With DFT (r2SCAN), we obtain for orthorhombic Ba₂Sc₂O₅ (Ima2) a piezoelectric stress coefficient e33 maximized over crystal orientation of 0.49 C m⁻², a highest longitudinal piezoelectric charge constant d of 4.4 pC/N, a maximum shear piezoelectric coefficient d of 8.6 pC/N, a magnitude of the hydrostatic piezoelectric coefficient dh of 1.9 pC/N, a largest longitudinal piezoelectric voltage constant of 27.6 mV m/N and a (k_t²)_max of 0.9 %.
With DFT (r2SCAN), we obtain for monoclinic Ga₂TeSe₂ (Cc) a n for E ∥ (θ = 72° from z, φ = 0° from x) of 2.685, a refractive index for light polarized along the b axis of 2.695 and a n for E ∥ (θ = 18° from z, φ = 180° from x) of 2.780.
Calculations on hexagonal NaSrP (P6̄2m) with r²SCAN+rVV10 and r²SCAN yield an elastic constant C11 of 79.5 GPa, an elastic constant C12 of 20.5 GPa, an elastic constant C13 of 21.9 GPa, an elastic constant C33 of 95.1 GPa and an elastic constant C44 of 35.2 GPa.
Calculations on triclinic SrCaAl₂Si₂N₆ (P1) with DFT (r2SCAN) yield an average volume per atom of 12.0 Å³ per atom.
With r²SCAN+rVV10 and r²SCAN, we obtain for orthorhombic Sr₂GeS₄ (Ama2) a piezoelectric stress coefficient e33 maximized over crystal orientation of 0.55 C m⁻², a highest longitudinal piezoelectric charge constant d of 14.8 pC/N, a maximum shear piezoelectric coefficient d of 30.6 pC/N, a magnitude of the hydrostatic piezoelectric coefficient dh of 1.1 pC/N, a largest longitudinal piezoelectric voltage constant of 139 mV m/N and a (k_t²)_max of 4.7 %.
With DFT (r2SCAN), we obtain for YbPdH3 (Pm-3m) a pressure coefficient dω/dp of the highest optical phonon of 23.9 cm-1/GPa, a Grüneisen parameter of the highest-frequency mode of 2.09, a minimum mode Grüneisen parameter for frequencies at or above 50 cm-1 of 0.35 and a bulk modulus of 106 GPa.
Calculations on orthorhombic LaSn (Cmcm) with DFT (r2SCAN) yield a vib. free energy (50 K) of 17 meV atom⁻¹, a vib. free energy (100 K) of 10 meV atom⁻¹, a vib. free energy (200 K) of -19 meV atom⁻¹, a vib. free energy (298 K) of -60 meV atom⁻¹, a vib. free energy (600 K) of -231 meV atom⁻¹ and a vib. free energy (1000 K) of -517 meV atom⁻¹.
Calculations on orthorhombic GdFe(CN)₆·4H₂O (Cmcm) with r²SCAN+rVV10 yield a vib. free energy (50 K) of 163 meV atom⁻¹, a vib. free energy (100 K) of 161 meV atom⁻¹, a vib. free energy (200 K) of 152 meV atom⁻¹, a vib. free energy (298 K) of 138 meV atom⁻¹, a vib. free energy (600 K) of 65 meV atom⁻¹ and a vib. free energy (1000 K) of -77 meV atom⁻¹.
Calculations on dibasic lead sulfate (Pb₃O₂(SO₄)) (P2₁/m) with r²SCAN and r²SCAN+rVV10 yield a static dielectric constant of 19.5.
Calculations on tetragonal La₂MgO₄ (I4/mmm) with DFT (r2SCAN) yield an E_form of -3.44 eV/atom.
With HSE06 with spin–orbit coupling, we obtain for holes in SrAlH5 (Pbcm) a thermopower S with 1e+18 carriers/cm³ at 300 K of 435 μV K⁻¹, a thermopower S with 1e+19 carriers/cm³ at 300 K of 243 μV K⁻¹, a thermopower S with 1e+20 carriers/cm³ at 300 K of 96 μV K⁻¹ and a thermopower S with 1e+21 carriers/cm³ at 300 K of 98 μV K⁻¹.
Calculations on tetragonal CaZnSi₂N₄ (I4̄) with DFT (r2SCAN) yield a constant-volume specific heat capacity at 298 K of 0.595 J/g·K.